{"formula": "protonolysis reaction SiF4(g) + PH3(g) → PH2SiF3(g) + HF(g)", "xc": "ωB97X-D3(BJ)", "length of the new silicon–phosphorus bond in the first reaction product [Å]": 2.21, "BO_Mayer(Si–P) of the new bond in product 1": 1.12, "Hirshfeld atomic charge of silicon in product 1 [e]": 0.52, "new H–F bond length in the second product [Å]": 0.93, "Mayer's bond order for the new hydrogen-fluorine bond in the second-listed product": 0.97}